{"formula": "orthorhombic ordered ScAs₀.₂₅Sb₀.₇₅", "sg": "Cmmm, #65", "case": "neutral hydrogen in an interstitial position, 32-atom cell, from the pure elements", "xc": "PET-OMat-S (machine-learned potential)", "formation energy E_f [eV]": 0.75}
{"formula": "monoclinic Hf₈C₃N₂", "sg": "C2/m, #12", "case": "neutral vacancy on the hafnium sublattice (next to 3 C and 1 N), 26-atom cell, from the pure elements", "xc": "r²SCAN+SOC", "remark": "doubtful: it includes the strain energy of another functional's geometry", "formation energy E_f [eV]": 4.98}